r2SCAN+rVV10 predicts that monoclinic C₁₁H₁₄ClN₃O (P2₁, No. 4) has a hole mass (along b) of 2.1 m_e and a hole mass (along a) of 40 m_e. DFT-r2SCAN gives triclinic vanadium dioxide fluoride (VO₂F) (P1, No. 1) a hole mass (at 9° from [110]) of 3.8 m_e and a hole mass (at 9° from [1−10]) of 10 m_e. r2SCAN+rVV10 predicts that BaSrHgAs2 (Cmc21) has a hole mass (along a) of 0.15 m_e, a hole mass (along b) of 0.51 m_e and a hole mass (along c) of 1.1 m_e. DFT-r2SCAN gives monoclinic InAl₂P₃ (Cc, No. 9) a hole mass (at 13° from the normal to the ab plane) of 0.42 m_e, a hole mass (at 13° from a) of 0.67 m_e and a hole mass (along b) of 0.96 m_e. DFT-r2SCAN predicts that orthorhombic Cs₃LiP₂O₇ (C222₁, No. 20) has a hole mass (along a) of 11 m_e, a hole mass (along c) of 11 m_e and a hole mass (along b) of 16 m_e. DFT-r2SCAN gives monoclinic HgCdGe₂O₆ (C2/c, No. 15) a hole mass (at 6° from the normal to the ab plane) of 2.3 m_e, a hole mass (at 6° from a) of 5.3 m_e and a hole mass (along b) of 6.3 m_e. r2SCAN+rVV10 predicts that monoclinic C₁₈H₈Cl₄O₂ (C2/c, No. 15) has a hole mass (at 13° from a) of 1.9 m_e, a hole mass (along b) of 6.4 m_e and a hole mass (at 13° from the normal to the ab plane) of 7.6 m_e. r2SCAN+rVV10 predicts that trigonal indium thiobromide (InSBr) (P3m1, No. 156) has a hole mass (in the ab plane) of 4.0 m_e and a hole mass (along c) of 0.50 m_e. r2SCAN+rVV10 predicts that tetragonal Fr₂AgCl₄ (P4/mmm, No. 123) has a hole mass (in the ab plane) of 15 m_e. r2SCAN+rVV10 gives triclinic C₁₅H₁₃BrCl₂N₂O₃ (P1̄, No. 2) a hole mass (at 2° from a) of 7.3 m_e. r2SCAN+rVV10 predicts that triclinic C₇H₁₃InO₂ (P1̄, No. 2) has a hole mass (at 12° from [10−1]) of 1.5 m_e, a hole mass (at 14° from [101]) of 4.1 m_e and a hole mass (at 14° from b) of 7.8 m_e. r2SCAN+rVV10 predicts that Cu2ICl3 (Pm) has a hole mass (along b) of 0.46 m_e and a hole mass (along a) of 1.6 m_e. r2SCAN+rVV10 predicts that rhombohedral Cs₃Sc₂Cl₉ (R3̄c, No. 167) has a hole mass (in the ab plane) of 3.0 m_e and a hole mass (along c) of 2.8 m_e. r2SCAN+rVV10 predicts that monoclinic C₇H₁₃BF₃N (P2₁/m, No. 11) has a hole mass (at 12° from c) of 6.8 m_e, a hole mass (at 12° from the normal to the bc plane) of 9.3 m_e and a hole mass (along b) of 11 m_e. r2SCAN+rVV10 gives hexagonal WMo₃Te₂Se₆ (P6̄m2, No. 187) a hole mass (in the ab plane) of 0.61 m_e. r2SCAN+rVV10 predicts that tetragonal Rb₅AuO₂Te (P4/mmm, No. 123) has a hole mass (in the ab plane) of 2.2 m_e and a hole mass (along c) of 8.9 m_e. r2SCAN+rVV10 predicts that orthorhombic KLaMnTe₃ (Cmcm, No. 63) has a hole mass (along b) of 1.1 m_e, a hole mass (along c) of 2.8 m_e and a hole mass (along a) of 2.8 m_e. DFT-r2SCAN gives monoclinic CsRhMo₂O₈ (C2/m, No. 12) a hole mass (along b) of 1.0 m_e and a hole mass (at 3° from a) of 30 m_e. r2SCAN+rVV10 gives orthorhombic C₈H₈Cl₂N₄Zn (Ccce, No. 68) a hole mass (along a) of 3.6 m_e, a hole mass (along c) of 4.2 m_e and a hole mass (along b) of 4.2 m_e. DFT-r2SCAN gives monoclinic CaAgPdF₆ (C2/c, No. 15) a hole mass (at 27° from a) of 1.4 m_e, a hole mass (at 5° from [101]) of 2.6 m_e and a hole mass (along b) of 46 m_e. r2SCAN+rVV10 gives Cs2CaCe2Se6 (C2/m) a hole mass (along b) of 1.6 m_e, a hole mass (at 3° from the normal to the bc plane) of 2.4 m_e and a hole mass (at 3° from c) of 5.4 m_e. r2SCAN+rVV10 gives triclinic CH₅SeSBr₃ (P1, No. 1) a hole mass (at 3° from the normal to the bc plane) of 0.13 m_e, a hole mass (at 2° from [01−1]) of 1.2 m_e and a hole mass (at 7° from [011]) of 8.0 m_e. r2SCAN+U predicts that MnMoF6 (P-1) has a hole mass (along [11−1]) of 2.4 m_e, a hole mass (at 8° from [1−1−1]) of 21 m_e and a hole mass (at 11° from [1−11]) of 30 m_e. DFT-r2SCAN predicts that NiAlAm3S7 (P63) has a hole mass (in the ab plane) of 9.8 m_e and a hole mass (along c) of 6.2 m_e. r2SCAN+U+rVV10 gives trigonal KCaMoCl₆ (P3̄1c, No. 163) a hole mass (in the ab plane) of 7.4 m_e and a hole mass (along c) of 4.0 m_e. r2SCAN+rVV10 predicts that C14H17NO5 (P21) has a hole mass (along b) of 8.4 m_e and a hole mass (at 7° from a) of 47 m_e. r2SCAN+rVV10 predicts that monoclinic Tl₂Hg₃Te₄ (C2/c, No. 15) has a hole mass (at 5° from [10−1]) of 0.24 m_e, a hole mass (along [101]) of 1.0 m_e and a hole mass (along b) of 2.0 m_e. DFT-r2SCAN gives monoclinic Tl₃Mg₂PaS₆ (C2/m, No. 12) a hole mass (normal to the ab plane) of 0.32 m_e, a hole mass (along a) of 1.9 m_e and a hole mass (along b) of 2.3 m_e. r2SCAN+rVV10 predicts that Cs2CuPS4 (Fddd) has a hole mass (along a) of 1.5 m_e, a hole mass (along c) of 3.7 m_e and a hole mass (along b) of 9.1 m_e. r2SCAN+rVV10 gives monoclinic Li₂Pb₃NpSe₆ (C2/m, No. 12) a hole mass (at 7° from c) of 0.42 m_e, a hole mass (at 7° from the normal to the bc plane) of 0.66 m_e and a hole mass (along b) of 1.2 m_e. r2SCAN+U gives monoclinic FeTi(PO₄)₂ (P2₁/m, No. 11) a hole mass (along b) of 46 m_e. r2SCAN+U+rVV10 predicts that monoclinic Fr₆Co₂O₅ (Cm, No. 8) has a hole mass (at 5° from c) of 40 m_e.